{"formula": "AmBr2F", "sg": "Cm", "xc": "r2SCAN+rVV10 shifted to the HSE06 gap", "refractive index at 589 nm (along a)": 1.97, "refractive index at 589 nm (along b)": 2.02, "refractive index at 589 nm (perpendicular to the ab plane)": 2.05}
{"formula": "UY2Na3S6", "sg": "C2/m", "xc": "r2SCAN shifted to the HSE06 gap", "refractive index at 589 nm (at 32° from b)": 1.93, "refractive index at 589 nm (at 32° from a)": 2.02, "refractive index at 589 nm (nearly perpendicular to the ab plane)": 2.13}
{"formula": "Ba2ErBiO6", "sg": "C2/m", "xc": "r2SCAN shifted to the HSE06 gap", "refractive index at 589 nm (along b)": 2.08, "refractive index at 589 nm (perpendicular to the bc plane)": 2.08, "refractive index at 589 nm (along c)": 2.09}
{"formula": "PaAcSi2O8", "sg": "I-4m2", "xc": "r2SCAN shifted to the HSE06 gap", "refractive index at 589 nm (across c)": 1.92, "refractive index at 589 nm (along c)": 2.01}
{"formula": "ordered Rb1.5K0.5ZnPb", "sg": "Pm", "xc": "r2SCAN shifted to the HSE06 gap", "refractive index at 589 nm (at 35° from a)": 2.40, "refractive index at 589 nm (along b)": 4.59, "refractive index at 589 nm (at 52° from c)": 4.95}
{"formula": "C5H6OS2", "sg": "P21/c", "xc": "r2SCAN+rVV10 shifted to the HSE06 gap", "refractive index at 589 nm (at 26° from a)": 1.61, "refractive index at 589 nm (at 26° from c)": 2.01, "refractive index at 589 nm (along b)": 2.04}
{"formula": "TlKF3", "sg": "P-1", "xc": "r2SCAN shifted to the HSE06 gap", "refractive index at 589 nm (at 32° from a)": 1.65, "refractive index at 589 nm (along c)": 1.65, "refractive index at 589 nm (at 43° from b)": 1.67}
{"formula": "SnTiRbCl6", "sg": "C2", "xc": "r2SCAN+U+rVV10 shifted to the HSE06 gap", "refractive index at 589 nm (nearly perpendicular to the ab plane)": 1.83, "refractive index at 589 nm (along b)": 1.86, "refractive index at 589 nm (at 8° from a)": 2.02}
{"formula": "C22H24O2", "sg": "P-1", "xc": "r2SCAN+rVV10 shifted to the HSE06 gap", "refractive index at 589 nm (at 55° from a)": 1.54, "refractive index at 589 nm (at 39° from a)": 1.95, "refractive index at 589 nm (at 36° from c)": 2.03}
{"formula": "BiRbClF3", "sg": "C2/m", "xc": "r2SCAN shifted to the HSE06 gap", "refractive index at 589 nm (at 20° from c)": 1.65, "refractive index at 589 nm (along b)": 1.67, "refractive index at 589 nm (at 34° from a)": 1.72}
{"formula": "β-Sr2SiO4", "sg": "P21/c", "xc": "r2SCAN shifted to the HSE06 gap", "refractive index at 589 nm (at 13° from c)": 1.73, "refractive index at 589 nm (at 40° from a)": 1.74, "refractive index at 589 nm (along b)": 1.76, "expt.": "refractive index = 1.732 (monoclinic, at 589 nm, middle principal value)"}
{"formula": "RaLaCuO5B", "sg": "P4bm", "xc": "r2SCAN shifted to the HSE06 gap", "refractive index at 589 nm (across c)": 2.29, "refractive index at 589 nm (along c)": 1.90}
{"formula": "CuNaBr4", "sg": "P21/c", "xc": "r2SCAN+rVV10 shifted to the HSE06 gap", "refractive index at 589 nm (at 30° from a)": 2.07, "refractive index at 589 nm (along b)": 2.11, "refractive index at 589 nm (at 59° from c)": 2.93}
{"formula": "AgMnSe2O8", "sg": "C2/m", "xc": "r2SCAN shifted to the HSE06 gap", "refractive index at 589 nm (at 16° from b)": 2.26, "refractive index at 589 nm (at 31° from a)": 2.52, "refractive index at 589 nm (at 32° from c)": 2.56}
{"formula": "ErTb2Li3Se6", "sg": "C2/m", "xc": "r2SCAN shifted to the HSE06 gap", "refractive index at 589 nm (perpendicular to the ab plane)": 2.54, "refractive index at 589 nm (along b)": 2.69, "refractive index at 589 nm (along a)": 2.69}
{"formula": "ZnLiKP2O7", "sg": "Pmc21", "xc": "r2SCAN shifted to the HSE06 gap", "refractive index at 589 nm (along a)": 1.56, "refractive index at 589 nm (along b)": 1.57, "refractive index at 589 nm (along c)": 1.56}
{"formula": "Ba3Sb4O", "sg": "P21/c", "xc": "r2SCAN+rVV10 shifted to the HSE06 gap", "refractive index at 589 nm (along b)": 3.38, "refractive index at 589 nm (perpendicular to the bc plane)": 3.80, "refractive index at 589 nm (along c)": 3.76}
{"formula": "PaMnRbO5", "sg": "Cc", "xc": "r2SCAN+U shifted to the HSE06 gap", "refractive index at 589 nm (at 9° from c)": 2.08, "refractive index at 589 nm (along b)": 2.29, "refractive index at 589 nm (nearly perpendicular to the bc plane)": 2.31}
{"formula": "Cr3AlNa4O8", "sg": "R-3m", "xc": "r2SCAN+U shifted to the HSE06 gap", "refractive index at 589 nm (across c)": 1.94, "refractive index at 589 nm (along c)": 1.81}
{"formula": "C11H14N4O9Zn", "sg": "P-1", "xc": "r2SCAN+rVV10 shifted to the HSE06 gap", "refractive index at 589 nm (at 38° from b)": 1.54, "refractive index at 589 nm (at 51° from a)": 1.78, "refractive index at 589 nm (at 37° from c)": 1.84}
{"formula": "NpTb3Rb4S8", "sg": "R-3m", "xc": "r2SCAN+rVV10 shifted to the HSE06 gap", "refractive index at 589 nm (across c)": 2.52, "refractive index at 589 nm (along c)": 2.15}
{"formula": "Co3Yb2O8", "sg": "C2", "xc": "r2SCAN+U shifted to the HSE06 gap", "refractive index at 589 nm (nearly perpendicular to the ab plane)": 2.42, "refractive index at 589 nm (at 7° from a)": 2.53, "refractive index at 589 nm (along b)": 2.55}
{"formula": "In2Zr3OF12", "sg": "R-3m", "xc": "r2SCAN shifted to the HSE06 gap", "refractive index at 589 nm (across c)": 1.80, "refractive index at 589 nm (along c)": 1.81}
{"formula": "SrTe2", "sg": "I4/mcm", "xc": "r2SCAN+rVV10 shifted to the HSE06 gap", "refractive index at 589 nm (across c)": 4.06, "refractive index at 589 nm (along c)": 2.62}
{"formula": "C12H16F6O6", "sg": "P21212", "xc": "r2SCAN+rVV10 shifted to the HSE06 gap", "refractive index at 589 nm (along a)": 1.52, "refractive index at 589 nm (along b)": 1.48, "refractive index at 589 nm (along c)": 1.52}
{"formula": "CsNaAg2Cl4", "sg": "I222", "xc": "r2SCAN+rVV10 shifted to the HSE06 gap", "refractive index at 589 nm (along a)": 1.82, "refractive index at 589 nm (along b)": 1.80, "refractive index at 589 nm (along c)": 1.76}
{"formula": "CeGaSbO6", "sg": "P-31c", "xc": "r2SCAN shifted to the HSE06 gap", "refractive index at 589 nm (across c)": 2.12, "refractive index at 589 nm (along c)": 2.15}
{"formula": "BiLa3O6", "sg": "R-3", "xc": "r2SCAN shifted to the HSE06 gap + spin-orbit coupling", "refractive index at 589 nm (across c)": 2.20, "refractive index at 589 nm (along c)": 2.16}
{"formula": "BaCO3", "sg": "C2/c", "xc": "r2SCAN shifted to the HSE06 gap", "refractive index at 589 nm (at 28° from c)": 1.54, "refractive index at 589 nm (along b)": 1.69, "refractive index at 589 nm (at 51° from a)": 1.70, "expt.": "BaCO3 (witherite, Pnma): refractive index = 1.6 (powder, pigment, direction-averaged)"}
{"formula": "MoCrK2N4", "sg": "P1", "xc": "r2SCAN shifted to the HSE06 gap", "refractive index at 589 nm (at 25° from c)": 4.54, "refractive index at 589 nm (at 40° from b)": 4.84, "refractive index at 589 nm (at 17° from a)": 4.96}
{"formula": "Rb4Zn2SnGe", "sg": "Amm2", "xc": "r2SCAN shifted to the HSE06 gap", "refractive index at 589 nm (along a)": 3.98, "refractive index at 589 nm (along b)": 3.61, "refractive index at 589 nm (along c)": 5.09}
{"formula": "ordered WSe1.5S0.5", "sg": "P-6m2", "xc": "r2SCAN+rVV10 shifted to the HSE06 gap", "refractive index at 589 nm (across c)": 4.72, "refractive index at 589 nm (along c)": 3.22}